In the lab, InPd (B2, Pm-3m) shows a band gap of 0 eV (a metal, no gap). According to HSEsol+SOC, InPd (P6₃/mmc) has a calculated band gap of 0.00 eV.

According to N12, As₂SSe₂ (R3̄m) has a mean electron mass of 0.15 electron masses.

According to r2SCAN meta-GGA, MgGeN₂ (Cm) has a volume of 11.8 Å³ per atom.

According to r2SCAN meta-GGA, NbTa₄CN₄ (P3m1) has a resistivity from phonons at 300 K (in the basal plane) of 16.39 μΩ cm, a resistivity from phonons at 300 K (along c) of 278.7 μΩ cm, an electron-phonon coupling constant λ of 0.237 and an electrons' mean free path at 300 K of 10.07 nm.

At the DFT-LDA level, BiSn₂SbSe₅ (Cm) (remark: doubtful: it includes the strain energy of another functional's geometry) shows an energy of formation of -0.30 eV per atom.

In the lab, P (P-1) shows a band gap of 1.9 eV (fibrous red phosphorus). At the DD-r2SCANH level, beta-white P shows a calculated band gap of 4.37 eV.

At the MACE-MPA-0 (machine-learned potential) level, Pt6AlGe (I-42m) (remark: without LO-TO splitting) shows a top optical phonon of 308 cm⁻¹.

According to HSE06 hybrid DFT, AlGa₃P₂As₂ (P3m1) has a calculated band gap of 1.83 eV.

According to r2SCAN meta-GGA, Zn₂Hg₂MgTe₅ (I4̄m2) has a lowest optical phonon at the zone centre (negative if imaginary) of 16.70 cm⁻¹.

At the DFT (PBEsol) level, AlAu₅Mg (P4/mmm) shows a calculated band gap of 0.00 eV.

At the r2SCAN meta-GGA level, BaCu2O2 (I41/amd) shows an energy of formation of -1.52 eV per atom.

According to r2SCAN meta-GGA, CaNiSe2 (Cmcm) has an energy of formation of -1.11 eV per atom.

At the HSE06 hybrid DFT level, cubic SnRuMn₂ (F4̄3m) shows a lowest optical phonon at the zone centre (negative if imaginary) of 143.4 cm⁻¹.

At the r2SCAN meta-GGA level, Zn3CoN (P4/mmm) (+1% uniaxial strain along [001]) shows a volume of 12.5 Å³ per atom.

According to HSE06 hybrid DFT, delta-WN (P-6m2) (-1% biaxial strain in the (10-10) plane) (remark: without LO-TO splitting) has a top optical phonon of 518 cm⁻¹.

At the optB88-vdW level, HfMgN₂ (I4₁/amd) shows an energy relative to the R-3m structure of -7.07 meV/atom.

According to SevenNet-0 (machine-learned potential), SnAgTa₆ (Pm3̄) has an energy of formation of 0.07 eV per atom.

At the PET-OMat-S (machine-learned potential) level, Al₃Zn₂Mg (Cmmm) (on the lattice of MgZn2Ga3) (remark: without LO-TO splitting) shows a top optical phonon of 273 cm⁻¹.

At the r2SCAN+rVV10 level, RuNi2Cu (P-6m2) (-1.5% uniaxial strain along [1-100]) shows a volume of 11.5 Å³ per atom.

According to HSE06 hybrid DFT, Li₂TeF₆ (P3̄1m) (remark: doubtful) has a lowest optical phonon at the zone centre (negative if imaginary) of -112.0 cm⁻¹.

According to DFT (PBEsol), AlGa₃Ba (I4mm) has a volume of 22.0 Å³ per atom.

According to SCAN, YVB4 (P6/mmm) has a calculated band gap of 0.00 eV.

At the HSE06 hybrid DFT level, RhKSe₂ (P3̄m1) shows a calculated smallest direct gap of 2.125 eV.

According to r2SCAN meta-GGA, LiCu2VS4 (P-42m) has an energy of formation of -0.92 eV per atom.

At the DFT (PBEsol) level, PrFe2SiGe (Cmcm) shows a volume of 15.3 Å³ per atom.

At the DFT (PBEsol) level, V₂SrBa₂O₈ (R3̄m) shows a bulk modulus of 82 GPa.

According to DFT (PBEsol), BeHgMgS₃ (Imm2) (remark: without LO-TO splitting) has a top optical phonon of 526 cm⁻¹.

At the HSE03+SOC level, Mo2Ru3Ag2Rh (Amm2) shows a volume of 14.7 Å³ per atom.

At the rSCAN level, Al₂GaAs₃ (P3m1) (remark: doubtful: it includes the strain energy of another functional's geometry) shows an energy of formation of -0.58 eV per atom.

At the r2SCAN meta-GGA level, CdGeAsSb (Cc) (+1% biaxial strain in the (100) plane) shows a volume of 28.7 Å³ per atom.

At the HSE06 hybrid DFT level, TaNiSb (P63/mmc) (remark: doubtful) shows a density of states within about 0.2 eV of the Fermi level of 0.555 states/eV per atom.

According to PET-OMat-S (machine-learned potential), Pb₃SnMo₂ (Fmm2) has a volume of 22.7 Å³ per atom.